- ClInSb2Se4 (C2/m): mBJ band gap calculated with the modified Becke–Johnson potential 1.42 eV